Calculated properties

Task: estimate the HSE06 on r²SCAN geometries result for an O atom (bonded to 4 In; to 3 In without the defect; 3.42 Å from the defect) at an O vacancy (charge +2; the missing O was bonded to 3 In and 1 Ga; nearest metals In at 2.4 Å, In at 2.4 Å, Ga at 2.5 Å, In at 2.6 Å and Ga at 3.1 Å) in amorphous ternary oxide containing indium and gallium in a mole ratio of 1 to 1 (remark: such values missed their lab check; a learned potential made the glass; includes a lasting rearrangement of the glass).
Answer: ¹⁷O C_Q 1.76 MHz

Task: estimate the DFT (PBEsol) result for volume diffusion of Mo in fcc Rh (remark: the same calculation in r2SCAN missed its lab check).
Answer: activation energy for migration of the Mo–vacancy pair on Rh sites 2.26 eV

Task: estimate the PBEsol on r²SCAN+rVV10 geometries result for a wurtzite Al0.67Sc0.33N(0001) film sandwiched between two Pt(111) electrodes under short-circuit boundary conditions (8 cation planes thick, ordered alloy with zigzag chains of the rarer cation, fcc Pt strained to fit the film, abrupt single-domain model, polarized from bottom to top, with one added N atom in the top electrode, one per 55 Å², neutral cell) (remark: not checked against measurements).
Answer: ΔE_f(added N), N2 reference at 0 K, uncorrected 0.65 eV

Task: estimate the optB88-vdW on rev-vdW-DF2 geometries result for an ordered monolayer of the amine C8H19N (R-NH2 → RNH2*, R = octyl) on bare β-Ga2O3(010) (2.91 molecules per nm², 2 per cell) (remark: this kind of calculation missed its lab check; such changes were mostly too negative; includes a rearrangement of the surface).
Answer: change in work function after coating, taken as the vacuum-level step with band bending neglected -1.66 eV

Q: What does PBEsol on r²SCAN+rVV10 geometries give for a wurtzite Ga0.67Sc0.33N(0001) film sandwiched between two W(110) electrodes under short-circuit boundary conditions (8 cation planes thick, ordered alloy with zigzag chains of the rarer cation, bcc W strained to fit the film, single domain) (remark: the same calculation in r2SCAN+rVV10 missed its lab check; an interface reacted; includes any change in the interface's bonding)?
A: The change in electron Schottky barrier height on polarization reversal (P away from minus toward the electrode) is -0.62 eV.

Task: estimate the r²SCAN+rVV10 result for Si dangling bond back-bonded to one Ge, one O and one Si near the interface of HfO2/SiO2 on Si0.5Ge0.5(001) pseudomorphically strained to Si (0.4 Å into the Si0.5Ge0.5 from interface 4, the lower (001) face of Si0.5Ge0.5 against SiO2, total charge 0, reaction: among the atoms of Si• + HF, a step that breaks Hf-F and forms Si-F) (remark: one path at one site in one model; the reactants have a lower arrangement; not checked against measurements).
Answer: E_IS relative to neutral DB + HF(g) -2.15 eV

Q: What does rev-vdW-DF2 give for the reaction TiCpCl3* → Ti(cyclo[CCHCHCHCH])Cl3* + H* on Al-terminated Al3Ti(110) precovered with 2.9 CH3CH(CH2)CH3 per nm² (1.4 nm² cell) (remark: the layer rearranges into a higher form than its reference, and a lower one may exist; the search may have missed a lower arrangement of the layer)?
A: The breaking C-H bond distance at the TS is 1.53 Å, the magnitude of the imaginary frequency at the transition state in the rigid-slab approximation is 980 cm⁻¹, the net Bader charge of the adsorbate at the transition state is -2.07 e and the ΔZPE‡ (forward) is -0.20 eV.

Task: estimate the HSE06 on r²SCAN+rVV10 geometries result for Sr-substituted m-phase Hf0.5Zr0.5O2 (P21/c) with a Sr cation fraction of 3.12% and a compensating O-vacancy fraction of 1.56% (clamped to the polar phase's (001) plane at -1% biaxial strain, in its own lowest orientation, one quasi-random Zr16Hf15SrO63 cell) (remark: not checked against measurements).
Answer: highest occupied level relative to that of the polar Pca2_1 film, aligned at the anions -0.04 eV and conduction-band offset relative to the polar Pca21 film (anion-aligned) 0.11 eV

Q: What does PBEsol on rescaled r²SCAN geometries give for interstitial N paired with Rh substituting for Cu in Cu (Fm-3m, cubic) (108-site supercell, 1.93 Å apart, sharing 4 host neighbours, N beside 5 Cu) (remark: not checked against measurements)?
A: The binding energy of the complex (positive if association is favoured) is 0.160 eV.

Task: estimate the DD-PBE0 on HSE06 geometries result for a W dopant on a Ga site (W(Ga)) in ZnGaInO4 (P2/m, monoclinic) (Ga and Zn ordered in rows, charge +1, spin 1, about Cs symmetry, nucleus: O with 1 W at 2.03 Å and 3 In at 2.21 to 2.26 Å, 2.03 Å from the atom with the most spin).
Answer: ¹⁷O A_iso 0.41 MHz, anisotropic ¹⁷O hyperfine coupling constant b (A∥ = a + 2b) 3.09 MHz, ¹⁷O C_Q -0.91 MHz and N↑ − N↓ in the atom's Voronoi cell 0.100 electrons

Q: What does DD-PBE0 on HSE06 geometries give for a Na dopant on an In site (Na(In)) in zincblende InP (charge -1, spin 1/2, about C3v symmetry, nucleus: P with 3 In at 2.50 to 2.51 Å and 1 Na at 2.66 Å, 4.55 Å from the atom with the most spin, mean of 3 alike) (remark: the isotropic part lacks core polarization)?
A: The isotropic ³¹P hyperfine coupling constant is 10.3 MHz and the ³¹P dipolar HFC A_dip (A∥ = A_iso + 2A_dip) is 8.26 MHz.

Q: What does PBEsol (partly with r²SCAN force constants) + T-matrix give for a B dopant on an Al site (B(Al)) in wurtzite AlN (P63mc, hexagonal) (neutral) (remark: not checked against measurements)?
A: The ν_res, lowest resonant scattering frequency of phonons, sharp or broad, from phase shifts is 9.1 THz.

Q: What does HSE06 ΔSCF on r²SCAN geometries give for a Ga atom (neighbours O at 1.83, 1.88, 1.89 and 1.89 Å; nearest metal Ga at 3.10 Å; 1.94 Å from the defect) at an O vacancy (charge +2; the missing O was bonded to 2 In and 1 Ga; nearest metals Ga at 1.9 Å, In at 2.5 Å, In at 2.8 Å, In at 3.2 Å and In at 3.6 Å) in amorphous ternary oxide containing indium and gallium in a mole ratio of 2 to 1 (remark: not checked against measurements; a learned potential made the glass; includes a lasting rearrangement of the glass; without the cell's charged background, about 0.2 eV higher per unit of positive charge)?
A: The Ga 2p BE shift vs. mean Ga BE of the defect-free film is 0.17 eV.

Q: What does LAK on r²SCAN geometries give for an O atom (bonded to 1 In and 3 Ga; 4.00 Å from the defect) at interstitial H (charge -1; as H on metal; nearest metals Zn at 1.6 Å, Zn at 1.8 Å, Zn at 2.9 Å, In at 3.3 Å and Ga at 3.5 Å) in amorphous In-Ga-Zn oxide (In:Ga:Zn = 1:2:1) (remark: such values missed their lab check; a learned potential made the glass; usually not the lowest form at this charge; includes a lasting rearrangement of the glass)?
A: The ¹⁷O C_Q is 3.86 MHz.

Q: What does r2SCAN meta-GGA give for the vacancy-Si pair (V(B)–Si(B)) in h-BN (P63/mmc, hexagonal) (at the measured lattice, charge -2) (remark: such values missed their lab check)?
A: The initial-state ΔE_B(N 1s) w.r.t. perfect crystal (one atom at r = 2.8 Å from defect center, higher-valued of 2 site types at this r) is -1.25 eV, the initial-state ΔBE(N 1s) vs. defect-free crystal (single atom at r = 3.0 Å from defect center) is -3.02 eV, the initial-state ΔBE(N 1s) vs. defect-free crystal (single atom at r = 3.3 Å from defect center) is -1.71 eV, the initial-state ΔBE(N 1s) vs. defect-free crystal (single atom at r = 3.6 Å from defect center) is -2.20 eV, the initial-state ΔBE(N 1s) vs. defect-free crystal (single atom at r = 4.6 Å from defect center) is -1.98 eV and the initial-state ΔBE(N 1s) vs. defect-free crystal (single atom at r = 5.1 Å from defect center) is -1.94 eV.

Q: What does rev-vdW-DF2 on r²SCAN+rVV10 geometries give for one CO2 molecule in GeSe2 (amorphous) (remark: not checked against measurements; a learned potential made the glass; in some cells counted from a lower form of the glass)?
A: The solution energy at the most stable site (relative to the free gas, negative if bound, median of 5 cells) is -0.38 eV.

Q: What does rev-vdW-DF2 with HSE06 band edges give for a Si dopant on a Se site (Si(Se)) in ordered GeSe0.75S0.25 (P-1, triclinic) (an ordered alloy, on the 2i site with 3 Ge neighbours at a mean 2.57 Å, with the pure elements as reservoirs) (remark: not checked against measurements)?
A: The midgap formation energy is 2.25 eV and the stable charge state q at midgap E_F is -2 e.

Task: estimate the DD-r²SCAN result for Ga on Si's site next to In on Si's site in diamond cubic Si (Fd-3m) (net spin 0 μB at charge 0 and 1 μB at charge -1) (remark: such values missed their lab check).
Answer: vertical luminescence energy for conduction-band electron capture, initial defect charge 0 0.34 eV, vertical optical ionization energy, electron to the conduction band, initial charge state -1 0.74 eV, vertical emission energy for recombination of a valence band hole with the defect in charge state -1 0.41 eV and vertical hole photoionization energy of the defect in charge state 0 0.81 eV

Q: What does rev-vdW-DF2 on r²SCAN+rVV10 geometries give for the reaction Si-O + NH3 → Si-NH2 + H-O of one molecule with one Si-O bond in densified a-SiO2 (at one 1.62 Å bond picked as typical, with the attacked Si bonded to 4 O, and the leaving O to 2 Si at an angle of 125° to the bond) (remark: not checked against measurements; the glass is a bond-switching model; other bonds change too)?
A: The E(pre-reaction complex) − E(empty glass) − E(free molecule) is 1.01 eV.

Q: What does harmonic transition-state theory on RPBE//rev-vdW-DF2 give for the reaction Ru(chd)(CO)3* → Ru(CO)3* + chd* on Al-terminated RuAl(100) precovered with 1.9 CH3CH(CH2)CH3 per nm² (1.61 nm² cell, chd: 1,3-cyclohexadiene) (remark: a lower path may have been missed; any barrier to entering the layer is left out; DFT didn't follow the whole path; may be too fast, as any rise to the separated fragments isn't counted)?
A: The log₁₀ of the reaction probability per gas-surface collision at 300 °C, without blocking by the layer is -16.5.

Q: What does r²SCAN+rVV10 on rescaled rev-vdW-DF2 geometries give for subsurface interstitial N under the stepped Mo(321) surface (the most weakly bound atom of an adsorbed layer of 5.4 N atoms/nm² (3 per cell), with the others left on the surface, most stable site up to 2.15 Å deep) (remark: the same calculation in rev-vdW-DF2 missed its lab check on pure metals)?
A: The energy relative to the N adatom is 1.25 eV.

Task: estimate the r²SCAN ΔSCF on r²SCAN+rVV10 geometries result for a C atom (in C11H24N3Zr; bonded to 3 H and N; one of 6 alike) of reacted ZrCp(NMe2)3 (turned into C11H24N3Zr (with H from the slab, on O)) on hydroxyl-covered anatase TiO2(001) with a terminal OH density of 4.7 × 10¹⁴ cm⁻² (coverage 0.78 per nm²) (remark: not checked against measurements; the real surface's full reconstruction is left out; other products may be lower).
Answer: C 1s BE shift vs. C bonded to 3 H and N in ZrCp(NMe2)3(g) -0.15 eV, initial-state part of the C 1s shift (relative to C bonded to 3 H and N in gaseous ZrCp(NMe2)3) 0.75 eV and core-hole screening (final-state) term of the C 1s binding energy shift w.r.t. C with 3 H and one N neighbors in gas-phase CpZr(NMe2)3 -0.90 eV

Task: estimate the r²SCAN ΔSCF result for the Ga-Ca pair (Ga(Al)–Ca(Al)) in alpha-Al2O3 (charge -1, atom: Ca with 6 O at 2.08 to 2.29 Å, part of the defect) (remark: such values missed their lab check, which had only other elements).
Answer: Ca 2p BE shift referenced to the calcium-on-aluminum defect with charge -1 0.03 eV, initial-state contribution to the Ca 2p core-level shift relative to substitutional Ca on the Al site in charge state -1 0.02 eV and Ca 2p XPS shift due to final-state effects (referenced to calcium substituting for aluminum in the -1 charge state) 0.01 eV

Q: What does HSE06 hybrid DFT give for Si on Hf's site next to a vacancy of O in HfZrO4 (Pc) (polar orthorhombic phase, Hf and Zr in alternate (001) planes, charge +1, spin 1/2, on the O site with 2 Hf and 2 Zr at a mean 2.19 Å, about C1 symmetry, nucleus: Hf with 7 O at 2.07 to 2.26 Å, 3.77 Å from the atom with the most spin) (remark: hardly checked against measurements for such a metal; this charge is never the stable one; the isotropic part lacks core polarization)?
A: The isotropic component of the ¹⁷⁷Hf hyperfine tensor is 12.0 MHz and the ¹⁷⁷Hf dipolar HFC A_dip (A∥ = A_iso + 2A_dip) is 0.51 MHz.

Q: What does harmonic transition-state theory on r²SCAN+rVV10//rev-vdW-DF2 give for the reaction Ir(CH2CHCHCH2)(Cp)* → Ir(cyclo[CCHCHCHCH])(CH2CHCHCH2)* + H* on Ir(111) precovered with 5.6 NH per nm² (1.61 nm² cell) (remark: the same calculation in rev-vdW-DF2 missed its lab check on clean surfaces' barriers; the layer rearranges into a lower form than its reference; the layer has a lower arrangement that the search missed; counts from the reactant's rearranged layer; the top may be too high, as its layer is in a higher form than the reactant's; the search may have missed a lower arrangement of the layer; may be too fast, as any rise to the separated fragments isn't counted)?
A: The log10 of the forward rate constant in s⁻¹ at 200 °C is 8.5, the log10 of the forward rate constant in s⁻¹ at 300 °C is 9.2 and the log10 of the forward rate constant in s⁻¹ at 400 °C is 9.6.

Task: estimate the LAK on r²SCAN geometries result for an O atom (bonded to 1 In and 3 Zn; 2.64 Å from the defect) at an O vacancy with one H 2.6 Å away (charge +1; as H on metal; the missing O was bonded to 1 In and 3 Zn; the metals nearest to the vacant site are Zn at 2.4 Å, Zn at 2.6 Å, Zn at 2.7 Å, In at 2.9 Å and Zn at 3.1 Å) in amorphous ternary oxide containing indium and zinc in a mole ratio of 1 to 5 (remark: such values missed their lab check; a learned potential made the glass; includes a lasting rearrangement of the glass).
Answer: ¹⁷O C_Q -1.95 MHz

Q: What does RPBE on r²SCAN+rVV10 geometries give for a shorted capacitor of wurtzite Al0.67Sc0.33N (0001) on Pt(111) and under Ti(0001) (8 cation planes thick, ordered alloy with zigzag chains of the rarer cation, fcc Pt and hcp Ti strained to fit the film, single domain, polarized toward the top interface) (remark: the same calculation in HSE06 missed its lab check; an electrode reconstructed; an interface reacted)?
A: The φ_Bn at the interface where P points from the electrode into the film is 1.31 eV, the electron injection barrier at the electrode to which the polarization points is 0.74 eV, the Φ_p (P pointing away from the interface) is 1.32 eV and the p-type SBH (polarization into the interface) is 1.89 eV.

Q: What does DD-PBE0 on HSE06 geometries give for the Sn-Lu pair (Sn(Hf)–Lu(Hf)) in m-HfO2 (charge 0, spin 1/2, about C1 symmetry, nucleus: Hf with 7 O at 2.03 to 2.21 Å, 2.21 Å from the atom with the most spin)?
A: The N↑ − N↓ in the atom's Voronoi cell is -0.005 electrons.

Q: What does r²SCAN+rVV10 on r²SCAN geometries give for an excess Zn atom in non-crystalline HfO2 (charge +2, mean over cells) (remark: not checked against measurements; a learned potential made the glass)?
A: The activation barrier for moving 10 Å from the ground-state site is 2.56 eV.

Q: What does r2SCAN meta-GGA give for Al at an interstitial site (Al(i)) in B1 MgO (charge +1)?
A: The minimum principal value of the onsite force-constant tensor Φ_ii of the aluminum atom is 21.7 eV/Å², the on-site IFC of Al (intermediate axis) is 21.7 eV/Å² and the largest eigenvalue of the on-site force-constant matrix of Al is 30.3 eV/Å².

Task: estimate the r²SCAN+rVV10//rev-vdW-DF2 result for SiI2 adsorbate on delta-Ni2Si(100) indexed with b < a < c, Ni termination, precovered with Si at 13.4 nm⁻² (1.05 nm² cell) (remark: the same calculation in rev-vdW-DF2 missed its lab check on clean surfaces; the surface itself rearranges; a bond is so stretched that an adsorbate may be little more than its pieces; the clean surface was searched harder than the layer).
Answer: E_ads − E_ads(clean surface), positive if weaker 1.28 eV

Q: What does r2SCAN meta-GGA give for an excess Ga atom in non-crystalline Al3O3N (charge +1, Fermi level at mid-gap, mean over cells' lowest sites) (remark: not checked against measurements; a learned potential made the glass)?
A: The solution energy with bulk gallium as the reference state is 1.39 eV and the solution energy relative to a free Ga atom is -1.45 eV.